DFT results

amorphous In-Zn mixed oxide with a molar In-to-Zn ratio of 1:3, O atom (bonded to 1 In and 3 Zn; 3.38 Å from the defect) at an O vacancy (charge 0; the missing O was bonded to 3 In and 1 Zn; nearest metals In at 2.0 Å, In at 2.0 Å, In at 2.7 Å, Zn at 2.7 Å and Zn at 2.9 Å)
functional: DFT (r2SCAN)
remark: not checked against measurements; a learned potential made the glass; it may ionize in a larger cell; with the core hole its sign may differ
initial-state O 1s binding-energy shift (relative to its element's mean in the defect-free film): -0.33 eV
initial-state O 1s binding-energy shift (relative to the same atom without the defect): 0.02 eV